DFT results

* monoclinic tungsten dioxide: Boltzmann equation in r2SCAN wave-like tunneling fraction of the lattice thermal conductivity at room temperature from the Boltzmann transport equation with r2SCAN 0.30 %, mean fractional phonon linewidth at room temperature from r²SCAN Boltzmann transport calculations 0.52 %
* Ca2ZnAs2 (Cmc21): Boltzmann equation in r2SCAN wave-like tunneling fraction of the lattice thermal conductivity at room temperature from the Boltzmann transport equation with r2SCAN 7.42 %, ratio of κL in the most conductive direction to that in the least conductive at room temperature (Boltzmann transport, r²SCAN) 2.14, smallest eigenvalue of the κL tensor at room temperature (r2SCAN-BTE) 1.60 W/(m K), mean fractional phonon linewidth at room temperature from r²SCAN Boltzmann transport calculations 1.72 %, Tr(κL)/3 (r2SCAN, T = 300 K) 2.5 W/(m K)
* Sc2PdB3C3Bi (P-6): Boltzmann equation in r2SCAN wave-like tunneling fraction of the lattice thermal conductivity at room temperature from the Boltzmann transport equation with r2SCAN 1.49 %, mean fractional phonon linewidth ⟨Γ/ω⟩ at room temperature from r²SCAN 1.1 %
* wolframite-type gallium tantalate: Boltzmann equation in r2SCAN wave-like tunneling fraction of the lattice thermal conductivity at room temperature from the Boltzmann transport equation with r2SCAN 4.84 %, ratio of κL in the most conductive direction to that in the least conductive at room temperature (Boltzmann transport, r²SCAN) 1.72, lattice thermal conductivity along the least conductive direction at room temperature (r2SCAN) 6.70 W/(m K), mean fractional phonon linewidth at room temperature from r²SCAN Boltzmann transport calculations 1.87 %, average κL at room temperature (BTE, r2SCAN) 9.45 W/(m K)
* Bi2In4S9 (P21/m): Boltzmann equation in r2SCAN+rVV10 wave-like tunneling fraction of the lattice thermal conductivity at room temperature from the Boltzmann transport equation with r2SCAN 31.00 %, ratio of κL in the most conductive direction to that in the least conductive at room temperature (Boltzmann transport, r²SCAN) 2.83, smallest eigenvalue of the κL tensor at room temperature (r2SCAN-BTE) 0.52 W/(m K), mean fractional phonon linewidth at room temperature from r²SCAN Boltzmann transport calculations 4.60 %, average κL at room temperature (BTE, r2SCAN) 0.84 W/(m K)
* ordered MgSe0.5S0.5 (R-3m): Boltzmann equation in r2SCAN wave-like tunneling fraction of the lattice thermal conductivity at room temperature from the Boltzmann transport equation with r2SCAN 3.80 %, ratio of κL in the most conductive direction to that in the least conductive at room temperature (Boltzmann transport, r²SCAN) 1.01, smallest eigenvalue of the κL tensor at room temperature (r2SCAN-BTE) 5.33 W/(m K), mean fractional phonon linewidth at room temperature from r²SCAN Boltzmann transport calculations 2.24 %, Tr(κL)/3 (r2SCAN, T = 300 K) 5.4 W/(m K)
* aluminum antimonide: Boltzmann equation in r2SCAN wave-like tunneling fraction of the lattice thermal conductivity at room temperature from the Boltzmann transport equation with r2SCAN 0.41 %, ratio of κL in the most conductive direction to that in the least conductive at room temperature (Boltzmann transport, r²SCAN) 1.00, smallest eigenvalue of the κL tensor at room temperature (r2SCAN-BTE) 61.35 W/(m K), mean fractional phonon linewidth at room temperature from r²SCAN Boltzmann transport calculations 0.17 %, average κL at room temperature (BTE, r2SCAN) 61.35 W/(m K) [lab value: thermal conductivity 0.57 W/(cm K) (cubic, 300 K)]
* MgIn2SnAs4 (I-42m): Boltzmann equation in r2SCAN+rVV10 wave-like tunneling fraction of the lattice thermal conductivity at room temperature from the Boltzmann transport equation with r2SCAN 0.67 %, ratio of κL in the most conductive direction to that in the least conductive at room temperature (Boltzmann transport, r²SCAN) 1.01, smallest eigenvalue of the κL tensor at room temperature (r2SCAN-BTE) 12.52 W/(m K), mean fractional phonon linewidth ⟨Γ/ω⟩ at room temperature from vdW-corrected r²SCAN 0.9 %, average κL at room temperature (BTE, r2SCAN) 12.61 W/(m K)